DFT results

Na2Sb(AsF6)F6 (space group P312) | r2SCAN | density 3.51 g/cm³ | energy above competing phases 3 meV/atom | cohesive energy 3.79 eV/atom
TlAu2InS4 (space group P2/m) | r2SCAN | density 7.02 g/cm³ | energy above competing phases 87 meV/atom
Mn2PtZn (space group I4/mmm) | r2SCAN | density 10.47 g/cm³ | cohesive energy 3.87 eV/atom | states at Fermi level 0.368 per eV per atom
Ac4Bi3Po (space group I4/mmm) | r2SCAN+rVV10 | density 9.01 g/cm³ | energy above competing phases 2 meV/atom | cohesive energy 4.54 eV/atom | states at Fermi level 0.28 per eV per atom
MgZn5O6 (space group P3m1) | r2SCAN | density 5.24 g/cm³ | energy above competing phases 18 meV/atom | cohesive energy 4.02 eV/atom
TiNb2 (space group P-3m1) | r2SCAN | density 7.31 g/cm³ | cohesive energy 5.84 eV/atom | states at Fermi level 1.38 per eV per atom
YGeTe3 (space group R-3) | optB86b-vdW | density 5.46 g/cm³ | energy above competing phases 48 meV/atom
ScOCl (space group Pmmn) | r2SCAN+D4 | density 2.87 g/cm³ | energy above competing phases 13 meV/atom
CdZn(SCN)4 (space group I-4) | r2SCAN | density 2.42 g/cm³ | energy above competing phases 271 meV/atom | cohesive energy 4.56 eV/atom
La2WO6 (space group Ccce) | r2SCAN | density 6.84 g/cm³ | energy above competing phases 17 meV/atom | cohesive energy 6.91 eV/atom
LuCuSi (space group P6_3mc) | PBEsol | density 8.88 g/cm³ | states at Fermi level 0.18 per eV per atom
TlIn2GaSe4 (space group I222) | r2SCAN+rVV10 | density 6.39 g/cm³ | energy above competing phases 49 meV/atom | cohesive energy 3.30 eV/atom
LaCuSi (space group P63/mmc) | r2SCAN+rVV10 | density 6.00 g/cm³ | energy above competing phases -39 meV/atom | cohesive energy 5.06 eV/atom | states at Fermi level 0.30 per eV per atom
K4Nb3SbO12 (space group Cm) | r2SCAN | density 4.89 g/cm³ | cohesive energy 5.49 eV/atom
ThZrP2 (space group R-3m) | r2SCAN | density 7.38 g/cm³ | energy above competing phases 39 meV/atom | cohesive energy 6.21 eV/atom | states at Fermi level 0.48 per eV per atom
In2TiF6 (space group P6_3mc) | r2SCAN | density 4.18 g/cm³ | energy above competing phases 25 meV/atom | cohesive energy 4.51 eV/atom
AgAu3O6 (space group Pc) | r2SCAN+rVV10 | density 10.30 g/cm³ | energy above competing phases 44 meV/atom | cohesive energy 3.33 eV/atom
CaCu4Zn (space group P-6m2) | r2SCAN | density 6.56 g/cm³ | cohesive energy 3.34 eV/atom | states at Fermi level 0.40 per eV per atom
HgSbF4 (space group P1) | r2SCAN | density 5.67 g/cm³ | cohesive energy 3.16 eV/atom
Eu3MgSi2O8 (space group C2/c) | r2SCAN | density 6.19 g/cm³ | energy above competing phases -3 meV/atom | cohesive energy 6.08 eV/atom
LuCCl (space group C2/m) | r2SCAN | density 6.41 g/cm³ | energy above competing phases 92 meV/atom | cohesive energy 5.84 eV/atom | states at Fermi level 0.21 per eV per atom
Li5CuAs2 (space group P-6m2) | r2SCAN+rVV10 | density 3.42 g/cm³ | energy above competing phases 7 meV/atom | cohesive energy 2.98 eV/atom | states at Fermi level 0.04 per eV per atom
Li4HgP2 (space group Immm) | r2SCAN+rVV10 | density 3.26 g/cm³ | energy above competing phases 119 meV/atom | cohesive energy 2.55 eV/atom
NaTbW2O8 (space group P2) | r2SCAN | density 7.50 g/cm³